Computed values

Boltzmann equation in r2SCAN gives Cs2Al2CH2Te3 [P2/c] (temperature: 300) an average frequency-normalised phonon broadening at room temperature at the r2SCAN level of 12.8 %.